r2SCAN run on HfTiNiRh [F-43m] finished: formation enthalpy = -0.56 eV per atom
r2SCAN run on LaIrZn [Pnma] finished: formation enthalpy = -0.67 eV per atom
r2SCAN run on NbRhPt4 [Cmmm] finished: formation enthalpy = -0.53 eV per atom
r2SCAN+rVV10 run on Sr2Pd [C2/m] finished: formation enthalpy = -0.42 eV per atom
r2SCAN+rVV10 run on Ag5AlCl8 [I-4m2] finished: formation enthalpy = -0.91 eV per atom
r2SCAN run on Sc2GeAs [R-3m] finished: formation enthalpy = -1.12 eV per atom
r2SCAN run on BaSr4Pd [C2/m] finished: formation enthalpy = -0.20 eV per atom
r2SCAN run on ZrRuPdAl [F-43m] finished: formation enthalpy = -0.75 eV per atom
r2SCAN run on Mg2ZrFeRh4 [P4/mmm] finished: formation enthalpy = -0.62 eV per atom
r2SCAN+rVV10 run on La2Y2CSb2 [I4/mmm] finished: formation enthalpy = -1.09 eV per atom
r2SCAN run on YCoAl4 [Pmma] finished: formation enthalpy = -0.51 eV per atom
r2SCAN run on V2IrN [R3m] finished: formation enthalpy = -0.93 eV per atom
r2SCAN+rVV10 run on Lu2PbAt2 [P-3m1] finished: formation enthalpy = -0.94 eV per atom
r2SCAN run on Y2Co3Ga4 [Fmmm] finished: formation enthalpy = -0.36 eV per atom
r2SCAN+rVV10 run on KCaCuCl4 [P21/m] finished: formation enthalpy = -2.02 eV per atom
r2SCAN run on Ca2NiPd3As4 [P-4m2] finished: formation enthalpy = -0.73 eV per atom